[r²SCAN] Gd4Hf3O12 [P-1], at 600 K: cutoff frequency for 50% of the phonon heat transport = 54 cm⁻¹, cutoff frequency for 90% of the phonon heat transport = 146 cm⁻¹
[r²SCAN] Ca₂ZnPN [P2₁/m, monoclinic], temp. 600 K: cutoff frequency for 50% of the phonon heat transport = 64 cm⁻¹, cutoff frequency for 90% of the phonon heat transport = 177 cm⁻¹
[r²SCAN] beta-Ca₂SiO₄, temp. 300 K: cutoff frequency for 50% of the phonon heat transport = 81 cm⁻¹, cutoff frequency for 90% of the phonon heat transport = 256 cm⁻¹
[r2SCAN+rVV10] CsYZnSe3 [Cmcm], at 600 K: cutoff frequency for 50% of the phonon heat transport = 45 cm⁻¹, cutoff frequency for 90% of the phonon heat transport = 137 cm⁻¹
[r²SCAN] Cr23C6-type Co₂₃B₆, temp. 600 K: cutoff frequency for 50% of the phonon heat transport = 72 cm⁻¹, cutoff frequency for 90% of the phonon heat transport = 176 cm⁻¹
[r²SCAN] SrAlSiN₃ [P2₁, monoclinic], temp. 600 K: cutoff frequency for 50% of the phonon heat transport = 68 cm⁻¹, cutoff frequency for 90% of the phonon heat transport = 386 cm⁻¹
[r2SCAN+rVV10] BaSr₃Sb₂O [I4mm, tetragonal], temp. 600 K: cutoff frequency for 50% of the phonon heat transport = 43 cm⁻¹, cutoff frequency for 90% of the phonon heat transport = 131 cm⁻¹
[r2SCAN+rVV10] SrAu₂Se₂ [I4₁/amd, tetragonal], temp. 300 K: cutoff frequency for 50% of the phonon heat transport = 63 cm⁻¹, cutoff frequency for 90% of the phonon heat transport = 123 cm⁻¹
[r²SCAN] LiEuO₂ [Pnma, orthorhombic], temp. 300 K: cutoff frequency for 50% of the phonon heat transport = 50 cm⁻¹, cutoff frequency for 90% of the phonon heat transport = 151 cm⁻¹
[r2SCAN+U] CoSb2O6 [P42/mnm], at 600 K: cutoff frequency for 50% of the phonon heat transport = 93 cm⁻¹, cutoff frequency for 90% of the phonon heat transport = 213 cm⁻¹
[r2SCAN+U] Li₃FeF₆ [Pna2₁, orthorhombic], temp. 300 K: cutoff frequency for 50% of the phonon heat transport = 58 cm⁻¹, cutoff frequency for 90% of the phonon heat transport = 161 cm⁻¹
[r2SCAN+rVV10] CrSiTe3 [R-3], at 300 K: cutoff frequency for 50% of the phonon heat transport = 44 cm⁻¹, cutoff frequency for 90% of the phonon heat transport = 78 cm⁻¹
[r2SCAN+U] Ba₄Mn₃ScO₁₂ [R-3m, rhombohedral], temp. 600 K: cutoff frequency for 50% of the phonon heat transport = 57 cm⁻¹, cutoff frequency for 90% of the phonon heat transport = 220 cm⁻¹
[r2SCAN+U] Na₂Co(SeO₄)₂·2H₂O [P-1, triclinic], temp. 300 K: cutoff frequency for 50% of the phonon heat transport = 56 cm⁻¹, cutoff frequency for 90% of the phonon heat transport = 152 cm⁻¹
[r²SCAN] K₆Pb₂O₅ [P-1, triclinic], temp. 300 K: cutoff frequency for 50% of the phonon heat transport = 26 cm⁻¹, cutoff frequency for 90% of the phonon heat transport = 92 cm⁻¹
[r²SCAN] ordered Hf₀.₅Ti₀.₅O₂ [P-1, triclinic], temp. 600 K: cutoff frequency for 50% of the phonon heat transport = 72 cm⁻¹, cutoff frequency for 90% of the phonon heat transport = 391 cm⁻¹